DFT results

formula  symmetry  functional  K_0 [GPa]  experimental value
Cu3Ga2IrO6  C2/m  r2SCAN  176  -
LuIn3O6  R32  r2SCAN  173  -
Ba6Mg21Al2  I4/mmm  r2SCAN  28  -
SrHf(BO3)2  R-3c  r²SCAN+rVV10  117  -
TaSe2 (tantalum diselenide)  P-3  r²SCAN+rVV10  42  TaSe2 (phase not stated): bulk modulus = 44 GPa
Sc6Ir2O  P2_1/c  r2SCAN  96  -
KSr15MgAl7Nb8O48  R3m  r2SCAN  177  -
VBO4  I-4  r²SCAN+U+rVV10  22  -
KSc3S5  Pnma  r2SCAN  46  -
Cu4Ge3O8(AsO4)  Pmm2  r2SCAN  43  -
MnFeCoSb  P21/m  r2SCAN  98  -
TiV2C2  Immm  r2SCAN  213  -